## HfGe$_{2}$SiO$_{8}$ (P2)
PBE results
remark: doubtful
⟨d⟩ from the Hf site to its 6 NNs: 2.089 Å

## W3HfSe5Te3 (Pm)
PBE+D3(BJ) results
⟨d⟩ from the Hf site to its 6 NNs: 2.646 Å